Relaxed structures from a DFT study of As substituting for Si at the coincidence interface of Si-terminated NiSi2(111) with N-terminated TiN(111)

They can include metastable forms and reference structures, such as a clean host or a free molecule. Learned potentials proposed many of the starting structures, and made any amorphous part.

A slab (AsN48Ni36Si71Ti36), relaxed in r2SCAN with the first 45 atoms held:
192
Lattice="9.52 3.2978 0 -7.616 6.5957 0 0 0 37.05" pbc="T T F"
Ti 0.306 1.656 12.431
Ti 2.287 3.661 12.417
Ti -0.454 4.377 12.404
Ti -3.348 4.911 12.533
Ti 3.202 8.759 12.548
Ti -2.504 2.222 12.554
Ti 5.094 3.204 12.62
Ti 4.212 5.913 12.556
Ti 1.45 6.527 12.563
Ti -1.447 7.036 12.591
Ti -4.405 7.54 12.559
Ti 0.417 9.352 12.62
N 1.895 2.041 13.598
N -0.888 2.814 13.59
N 1.159 4.834 13.589
N 6.697 3.858 13.659
N -1.688 5.34 13.724
N 0.177 7.631 13.656
N -2.803 8.081 13.655
N 0.099 0.089 13.759
N -3.789 3.319 13.809
N 3.753 4.257 13.755
N -4.71 5.871 13.808
N 3.059 7.093 13.819
Si -4.98 4.329 14.694
Si 1.004 1.163 14.906
Si -1.187 4.036 14.895
Si 2.369 4.491 14.895
Si 6.536 4.207 15.338
Si 0.58 7.601 15.334
Si -3.011 7.752 15.336
Ni -3.132 3.182 15.876
Ni -4.908 6.486 15.88
Ni 2.627 6.594 15.879
Ni 0.74 3.223 16.095
Ni 8.427 3.162 16.114
Ni 4.562 3.312 16.117
Ni -1.251 6.493 16.138
Si -1.142 2.089 16.631
Si 2.664 2.154 16.641
Si 0.696 5.419 16.644
Si -3.08 5.336 16.718
Si 4.481 5.473 16.72
Si -1.163 8.72 16.693
Si 2.723 8.744 16.725
N 1.996 2.124 6.501
N -0.874 2.677 6.501
N -3.728 3.229 6.519
N 6.744 3.774 6.528
N 3.9 4.328 6.516
N 1.041 4.886 6.5
N -1.82 5.434 6.512
N -4.672 5.974 6.519
N 2.944 7.082 6.52
N 0.085 7.636 6.527
N -2.762 8.175 6.526
N 1.986 9.821 6.516
Ti -1.184 1.028 7.331
Ti 3.579 2.681 7.331
Ti 0.72 3.23 7.298
Ti -2.134 3.782 7.319
Ti -4.991 4.329 7.335
Ti 5.485 4.878 7.343
Ti 2.627 5.426 7.323
Ti -0.233 5.98 7.326
Ti -3.09 6.533 7.338
Ti -5.947 7.078 7.322
Ti 1.67 8.173 7.343
Ti -1.183 8.726 7.362
N 0.393 1.575 8.839
N 2.318 3.772 8.839
N -0.547 4.34 8.835
N 5.162 3.218 8.886
N -3.403 4.881 8.879
N -6.265 5.43 8.884
N 7.048 5.429 8.867
N 4.211 5.973 8.883
N 1.366 6.543 8.867
N -1.489 7.083 8.881
N -4.349 7.61 8.866
N 0.394 9.285 8.886
Ti 1.992 2.112 9.978
Ti -0.881 2.685 9.974
Ti 3.898 4.327 10.014
Ti 1.054 4.89 9.973
Ti -1.818 5.434 9.998
Ti -4.673 5.966 10.036
Ti -7.534 6.525 10.014
Ti 5.786 6.53 10.035
Ti 2.951 7.086 10.043
Ti 6.732 3.783 10.067
Ti 0.102 7.642 10.062
Ti -2.766 8.16 10.06
N 0.719 3.228 11.178
N -2.138 3.797 11.239
N 2.64 5.42 11.249
N -5.958 7.066 11.249
N 3.586 2.629 11.268
N -4.992 4.328 11.297
N 8.289 4.347 11.269
N 5.463 4.866 11.302
N -0.192 6.013 11.259
N -3.068 6.52 11.29
N 1.669 8.198 11.301
N -1.183 8.73 11.346
Si -3.101 3.207 18.184
Si -4.94 6.489 18.189
Si 2.655 6.556 18.191
Si 0.743 3.214 18.309
Si 8.41 3.225 18.322
Si 4.517 3.267 18.325
Si -1.186 6.47 18.338
Ni -1.202 2.134 19.036
Ni 2.655 2.075 19.047
Ni 0.774 5.441 19.031
Ni -1.167 8.722 19.023
Ni -3.087 5.374 19.088
Ni 4.532 5.46 19.088
Ni 2.687 8.723 19.089
Si 0.728 1.034 19.809
Si -1.149 4.321 19.801
Si 2.645 4.307 19.789
Si 6.438 4.328 19.814
Si -3.063 7.592 19.81
Si 0.753 7.628 19.796
Si -4.974 4.324 19.863
Si -1.175 2.129 21.374
Si 2.65 2.108 21.379
Si -3.086 5.4 21.396
Si 0.75 5.416 21.359
Si 4.562 5.441 21.394
Si -1.168 8.718 21.37
Si 2.646 8.723 21.393
Ni 0.721 1.037 22.143
Ni -1.151 4.327 22.13
Ni 2.661 4.314 22.108
Ni -3.062 7.597 22.138
Ni 0.726 7.611 22.114
Ni -4.986 4.33 22.19
Ni 6.463 4.32 22.155
Si -3.055 3.224 22.917
Si 0.741 3.228 22.919
Si 4.573 3.216 22.904
Si 8.357 3.214 22.93
Si -5.005 6.543 22.937
Si -1.164 6.492 22.944
Si 2.627 6.517 22.91
Si 2.68 4.331 24.447
Si 0.712 7.573 24.445
Si -5.007 4.359 24.493
Si -3.07 7.607 24.472
Si 0.636 1.087 24.581
Si -1.159 4.241 24.555
Si 6.556 4.363 24.569
Ni 8.357 3.092 25.206
Ni 4.586 3.202 25.18
Ni -3.129 3.276 25.174
Ni 0.816 3.3 25.188
Ni 2.615 6.529 25.212
Ni -5 6.569 25.227
Ni -1.182 6.493 25.256
Si 4.535 5.406 25.914
Si 2.651 2.166 26.019
Si -3.101 5.429 26.02
Si 0.735 5.443 26.043
Si -1.182 8.701 26.024
Si 2.655 8.707 26.059
Ni -1.17 2.111 26.378
Si -3.072 3.226 27.477
Si 4.509 3.195 27.533
Si 8.303 3.152 27.512
Si 0.661 3.277 27.508
Si 2.623 6.533 27.591
Si -4.971 6.562 27.553
Si -1.178 6.555 27.608
Ni 4.519 5.386 28.109
Ni 0.351 1.207 28.237
Ni 2.62 2.175 28.297
Ni -3.091 5.434 28.297
Ni 0.714 5.405 28.343
Ni -1.213 8.757 28.328
Ni 2.732 8.688 28.386
Si -1.422 2.181 28.917
Si 4.612 7.51 29.134
Si 2.666 4.351 29.195
Si -1.22 4.505 29.162
Si -3.084 7.625 29.167
As 0.727 7.623 29.296
Si 6.122 4.241 29.368
Si 1.547 0.555 29.886
Si 4.408 5.474 30.535
Si 3.125 2.109 30.741

A slab (N48Ni36Si72Ti36), relaxed in r2SCAN with the first 45 atoms held:
192
Lattice="9.52 3.2978 0 -7.616 6.5957 0 0 0 37.05" pbc="T T F"
Ti 0.306 1.656 12.431
Ti 2.287 3.661 12.417
Ti -0.454 4.377 12.404
Ti -3.348 4.911 12.533
Ti 3.202 8.759 12.548
Ti -2.504 2.222 12.554
Ti 5.094 3.204 12.62
Ti 4.212 5.913 12.556
Ti 1.45 6.527 12.563
Ti -1.447 7.036 12.591
Ti -4.405 7.54 12.559
Ti 0.417 9.352 12.62
N 1.895 2.041 13.598
N -0.888 2.814 13.59
N 1.159 4.834 13.589
N 6.697 3.858 13.659
N -1.688 5.34 13.724
N 0.177 7.631 13.656
N -2.803 8.081 13.655
N 0.099 0.089 13.759
N -3.789 3.319 13.809
N 3.753 4.257 13.755
N -4.71 5.871 13.808
N 3.059 7.093 13.819
Si -4.98 4.329 14.694
Si 1.004 1.163 14.906
Si -1.187 4.036 14.895
Si 2.369 4.491 14.895
Si 6.536 4.207 15.338
Si 0.58 7.601 15.334
Si -3.011 7.752 15.336
Ni -3.132 3.182 15.876
Ni -4.908 6.486 15.88
Ni 2.627 6.594 15.879
Ni 0.74 3.223 16.095
Ni 8.427 3.162 16.114
Ni 4.562 3.312 16.117
Ni -1.251 6.493 16.138
Si -1.142 2.089 16.631
Si 2.664 2.154 16.641
Si 0.696 5.419 16.644
Si -3.08 5.336 16.718
Si 4.481 5.473 16.72
Si -1.163 8.72 16.693
Si 2.723 8.744 16.725
N 1.996 2.124 6.501
N -0.874 2.677 6.501
N -3.728 3.228 6.519
N 6.744 3.774 6.528
N 3.9 4.327 6.516
N 1.041 4.886 6.5
N -1.819 5.434 6.512
N -4.672 5.974 6.519
N 2.944 7.082 6.521
N 0.085 7.636 6.527
N -2.762 8.175 6.527
N 1.986 9.821 6.516
Ti -1.184 1.028 7.331
Ti 3.579 2.681 7.331
Ti 0.721 3.23 7.298
Ti -2.134 3.782 7.319
Ti -4.991 4.329 7.335
Ti 5.485 4.878 7.343
Ti 2.627 5.426 7.323
Ti -0.233 5.98 7.327
Ti -3.089 6.533 7.338
Ti -5.946 7.077 7.323
Ti 1.67 8.173 7.343
Ti -1.183 8.726 7.362
N 0.393 1.575 8.839
N 2.318 3.772 8.839
N -0.547 4.34 8.835
N 5.162 3.218 8.886
N -3.403 4.881 8.879
N -6.265 5.429 8.884
N 7.048 5.429 8.867
N 4.211 5.973 8.883
N 1.366 6.543 8.866
N -1.489 7.083 8.881
N -4.349 7.61 8.866
N 0.394 9.285 8.886
Ti 1.992 2.112 9.978
Ti -0.881 2.685 9.974
Ti 3.898 4.326 10.014
Ti 1.054 4.89 9.973
Ti -1.817 5.434 9.999
Ti -4.673 5.966 10.036
Ti -7.534 6.525 10.014
Ti 5.786 6.53 10.035
Ti 2.951 7.086 10.043
Ti 6.732 3.783 10.067
Ti 0.102 7.642 10.062
Ti -2.767 8.159 10.06
N 0.719 3.228 11.178
N -2.138 3.797 11.239
N 2.64 5.42 11.249
N -5.958 7.066 11.249
N 3.586 2.629 11.268
N -4.992 4.328 11.297
N 8.289 4.347 11.269
N 5.463 4.866 11.302
N -0.192 6.013 11.259
N -3.068 6.52 11.29
N 1.669 8.198 11.301
N -1.183 8.73 11.346
Si -3.103 3.207 18.184
Si -4.941 6.489 18.19
Si 2.653 6.557 18.191
Si 0.743 3.214 18.31
Si 8.408 3.225 18.323
Si 4.517 3.268 18.325
Si -1.186 6.471 18.339
Ni -1.203 2.135 19.036
Ni 2.654 2.076 19.046
Ni 0.774 5.439 19.031
Ni -1.17 8.722 19.025
Ni -3.088 5.374 19.088
Ni 4.53 5.46 19.088
Ni 2.685 8.723 19.089
Si 0.727 1.034 19.808
Si -1.15 4.321 19.802
Si 2.644 4.307 19.792
Si 6.437 4.328 19.814
Si -3.064 7.591 19.812
Si 0.75 7.627 19.795
Si -4.976 4.324 19.863
Si -1.174 2.129 21.374
Si 2.65 2.108 21.38
Si -3.085 5.4 21.396
Si 0.751 5.414 21.361
Si 4.561 5.442 21.395
Si -1.169 8.717 21.372
Si 2.644 8.723 21.394
Ni 0.723 1.037 22.141
Ni -1.151 4.326 22.132
Ni 2.662 4.314 22.113
Ni -3.064 7.597 22.142
Ni 0.725 7.608 22.111
Ni -4.987 4.331 22.189
Ni 6.462 4.321 22.152
Si -3.057 3.225 22.919
Si 0.741 3.227 22.92
Si 4.575 3.217 22.908
Si 8.357 3.212 22.928
Si -5.005 6.543 22.942
Si -1.165 6.492 22.949
Si 2.627 6.518 22.913
Si 0.711 7.573 24.444
Si 2.681 4.332 24.452
Si -5.007 4.358 24.493
Si -3.074 7.605 24.476
Si 0.635 1.086 24.579
Si -1.161 4.241 24.557
Si 6.554 4.364 24.566
Ni 8.355 3.094 25.198
Ni 4.589 3.201 25.186
Ni -3.132 3.276 25.179
Ni 0.816 3.298 25.19
Ni 2.616 6.532 25.215
Ni -5.003 6.566 25.235
Ni -1.187 6.494 25.262
Si 4.533 5.405 25.915
Si 2.652 2.165 26.019
Si -3.104 5.428 26.026
Si 0.734 5.443 26.043
Si -1.181 8.701 26.03
Si 2.651 8.71 26.071
Ni -1.173 2.102 26.376
Si -3.073 3.226 27.481
Si 4.513 3.195 27.537
Si 8.307 3.162 27.498
Si 0.657 3.278 27.508
Si 2.624 6.538 27.597
Si -4.975 6.564 27.562
Si -1.18 6.555 27.616
Ni 4.517 5.386 28.111
Ni 0.354 1.21 28.234
Ni 2.624 2.178 28.298
Ni -3.095 5.433 28.309
Ni 0.718 5.415 28.349
Ni -1.191 8.755 28.349
Ni 2.71 8.687 28.421
Si -1.414 2.192 28.911
Si 4.602 7.503 29.14
Si 0.728 7.626 29.059
Si 2.663 4.352 29.194
Si -1.209 4.515 29.165
Si -3.076 7.628 29.172
Si 6.128 4.25 29.361
Si 1.537 0.562 29.888
Si 4.409 5.461 30.542
Si 3.122 2.109 30.741

A slab (AsN48Ni36Si71Ti36), relaxed in r2SCAN with the first 45 atoms held:
192
Lattice="9.52 3.2978 0 -7.616 6.5957 0 0 0 37.05" pbc="T T F"
Ti 0.306 1.656 12.431
Ti 2.287 3.661 12.417
Ti -0.454 4.377 12.404
Ti -3.348 4.911 12.533
Ti 3.202 8.759 12.548
Ti -2.504 2.222 12.554
Ti 5.094 3.204 12.62
Ti 4.212 5.913 12.556
Ti 1.45 6.527 12.563
Ti -1.447 7.036 12.591
Ti -4.405 7.54 12.559
Ti 0.417 9.352 12.62
N 1.895 2.041 13.598
N -0.888 2.814 13.59
N 1.159 4.834 13.589
N 6.697 3.858 13.659
N -1.688 5.34 13.724
N 0.177 7.631 13.656
N -2.803 8.081 13.655
N 0.099 0.089 13.759
N -3.789 3.319 13.809
N 3.753 4.257 13.755
N -4.71 5.871 13.808
N 3.059 7.093 13.819
Si -4.98 4.329 14.694
Si 1.004 1.163 14.906
Si -1.187 4.036 14.895
Si 2.369 4.491 14.895
Si 6.536 4.207 15.338
Si 0.58 7.601 15.334
Si -3.011 7.752 15.336
Ni -3.132 3.182 15.876
Ni -4.908 6.486 15.88
Ni 2.627 6.594 15.879
Ni 0.74 3.223 16.095
Ni 8.427 3.162 16.114
Ni 4.562 3.312 16.117
Ni -1.251 6.493 16.138
Si -1.142 2.089 16.631
Si 2.664 2.154 16.641
Si 0.696 5.419 16.644
Si -3.08 5.336 16.718
Si 4.481 5.473 16.72
Si -1.163 8.72 16.693
Si 2.723 8.744 16.725
N 1.996 2.124 6.501
N -0.874 2.677 6.5
N -3.728 3.229 6.519
N 6.744 3.774 6.528
N 3.9 4.328 6.516
N 1.041 4.886 6.5
N -1.82 5.434 6.512
N -4.672 5.974 6.518
N 2.944 7.082 6.52
N 0.085 7.636 6.526
N -2.762 8.175 6.526
N 1.985 9.821 6.516
Ti -1.184 1.028 7.331
Ti 3.579 2.681 7.33
Ti 0.72 3.23 7.297
Ti -2.134 3.782 7.318
Ti -4.992 4.329 7.335
Ti 5.485 4.878 7.342
Ti 2.627 5.426 7.322
Ti -0.233 5.98 7.326
Ti -3.09 6.533 7.337
Ti -5.947 7.078 7.322
Ti 1.67 8.173 7.342
Ti -1.184 8.726 7.362
N 0.393 1.575 8.839
N 2.318 3.772 8.839
N -0.547 4.34 8.835
N 5.162 3.218 8.886
N -3.403 4.881 8.879
N -6.265 5.43 8.883
N 7.048 5.429 8.867
N 4.211 5.973 8.883
N 1.366 6.543 8.866
N -1.489 7.083 8.881
N -4.349 7.61 8.865
N 0.394 9.285 8.885
Ti 1.992 2.111 9.978
Ti -0.881 2.685 9.973
Ti 3.898 4.327 10.013
Ti 1.054 4.89 9.973
Ti -1.818 5.434 9.998
Ti -4.674 5.966 10.036
Ti -7.534 6.525 10.014
Ti 5.785 6.53 10.035
Ti 2.951 7.086 10.043
Ti 6.732 3.783 10.066
Ti 0.102 7.642 10.062
Ti -2.767 8.159 10.059
N 0.719 3.228 11.178
N -2.138 3.797 11.239
N 2.64 5.42 11.249
N -5.958 7.066 11.249
N 3.586 2.629 11.268
N -4.992 4.328 11.297
N 8.289 4.347 11.269
N 5.463 4.866 11.301
N -0.192 6.013 11.258
N -3.068 6.52 11.29
N 1.669 8.198 11.3
N -1.183 8.729 11.346
Si -3.105 3.208 18.187
Si -4.945 6.487 18.189
Si 2.65 6.559 18.191
Si 0.744 3.219 18.308
Si 8.411 3.228 18.323
Si 4.515 3.267 18.324
Si -1.187 6.472 18.339
Ni -1.199 2.14 19.034
Ni 2.653 2.071 19.041
Ni 0.772 5.446 19.039
Ni -1.167 8.725 19.022
Ni -3.091 5.378 19.089
Ni 4.521 5.459 19.085
Ni 2.682 8.723 19.102
Si 0.727 1.037 19.812
Si -1.152 4.325 19.804
Si 2.638 4.3 19.789
Si 6.436 4.334 19.799
Si -3.062 7.595 19.809
Si 0.747 7.63 19.808
Si -4.975 4.322 19.864
Si -1.169 2.135 21.373
Si 2.649 2.093 21.375
Si -3.085 5.403 21.398
Si 0.747 5.417 21.369
Si 4.549 5.435 21.39
Si -1.164 8.726 21.367
Si 2.645 8.719 21.409
Ni -1.155 4.333 22.131
Ni 2.648 4.286 22.105
Ni 6.46 4.334 22.12
Ni -3.05 7.607 22.137
Ni 0.717 7.614 22.135
Ni 0.723 1.035 22.151
Ni -4.98 4.32 22.192
Si -3.047 3.222 22.937
Si 0.724 3.224 22.941
Si 4.583 3.226 22.895
Si 8.344 3.227 22.929
Si -4.987 6.542 22.924
Si 2.625 6.497 22.882
Si -1.17 6.494 22.969
Si 2.663 4.295 24.45
Si -4.99 4.343 24.498
Si 6.547 4.377 24.538
Si -3.053 7.621 24.48
Si 0.701 7.58 24.479
Si 0.645 1.083 24.584
Si -1.171 4.266 24.559
Ni 2.608 6.479 25.148
Ni 8.341 3.138 25.198
Ni 4.619 3.235 25.164
Ni -3.111 3.272 25.206
Ni 0.771 3.281 25.225
Ni -4.975 6.565 25.202
Ni -1.198 6.5 25.286
Si 2.678 2.169 25.926
Si 2.657 8.687 25.9
Si 4.537 5.429 25.951
Si -3.119 5.431 26.085
Si 0.719 5.423 26.079
Si -1.158 8.713 26.072
Ni -1.158 2.076 26.522
Si -3.01 3.183 27.538
Si 4.59 3.25 27.523
Si 8.415 3.214 27.549
Si 2.592 6.438 27.518
Si 0.661 3.14 27.604
Si -5 6.599 27.621
Si -1.208 6.554 27.672
Ni 2.716 2.246 28.127
Ni 2.688 8.58 28.078
Ni 4.529 5.45 28.174
Ni -3.127 5.409 28.377
Ni 0.703 5.396 28.388
Ni -1.163 8.764 28.385
Ni 0.733 1.001 28.916
Si -1.241 2.058 28.976
Si 0.798 7.667 29.1
Si -1.214 4.437 29.156
Si -3.13 7.655 29.189
Si 2.632 4.344 29.251
Si 4.514 7.603 29.275
Si 6.17 4.269 29.375
Si 2.439 1.918 30.364
As 2.604 8.919 30.402
Si 4.409 5.416 30.57
